Computed values

CrSbS2 in C2/m, #12 | r2SCAN+rVV10 | magnetic moment: 0.00 μB per atom
VIr in Pm-3m, #221 | vdW-DF-cx | density of states within about 0.2 eV of the Fermi level: 1.489 states/eV per atom | mean Fermi velocity: 3.061 10⁵ m/s | spin polarisation near the Fermi level: 42.92 % | largest spin moment on one atom: 1.226 μB
orthorhombic ZnSiN2 in Pna21 | HSE06 | calculated smallest direct gap: 5.190 eV | median energy of the optical transitions: 10.65 eV
Fe3CoNi8 in Cmmm, #65, +1.5% isotropic strain within the (001) plane | r2SCAN+rVV10 | density of states within about 0.4 eV of the Fermi level: 0.532 states/eV per atom | spin polarisation near the Fermi level: -47.35 % | largest spin moment on one atom: 3.135 μB
PtAgCuAl in Pmmm, #47 | r2SCAN | formation energy: -0.38 eV per atom
K4Cd4As2BiSb in I4mm | r2SCAN | calculated smallest direct gap: 0.431 eV
VS2H in R3m, #160, uniaxial [1-100] strain of +2% | LDA | calculated band gap: 0.90 eV
MgCdRh8Zn4Ge2 in I4/mmm, #139 | SevenNet-l3i5 (machine-learned potential) | volume: 14.4 Å³ per atom
TiCrIrZn in F-43m, -2% uniaxial strain along [001] | WC | magnetic moment: 0.73 μB per atom
CuS in P63mc, #186 | rSCAN | calculated band gap: 0.00 eV
CoPd5 in R32, #155, -3% isotropic strain within the (0001) plane | r2SCAN | calculated band gap: 0.00 eV
Na5NpO6 in C2/m, +1.5% biaxial strain in the (100) plane | HSE06 | calculated band gap: 3.28 eV
tetragonal YNbO4 in I41/a | r2SCAN | lattice constant a: 5.199 Å | lattice constant c: 10.98 Å | density: 5.502 g/cm³ | mean distance to the nearest neighbour: 1.952 Å | shortest distance from O to its first shell of neighbours: 1.874 Å | longest distance from O to its first shell of neighbours: 1.874 Å; vs expt.: a = 5.16, c = 10.89 Å (fergusonite-(Y), scheelite type), density = 5.7 g/cm³ (fergusonite, tetragonal, natural mineral)
1T-PtS2 in P-3m1, +2.25% shear strain between [11-20] and [0001] | optB86b-vdW | calculated band gap: 0.60 eV; vs expt.: unstrained PtS2 (P-3m1): band gap = 0.95 eV (layer-type structure)
MgMnO3 in Cmcm, #63 | HSE06 (remark: not the ground state) | calculated band gap: 2.77 eV
Zn3SiGe2C3S3 in P31m, #157, ordered P31m structure with 33% unlike-atom pairs | PET-OMat-S (machine-learned potential) | energy relative to the P31m order with 67% unlike pairs: 5.934 meV/atom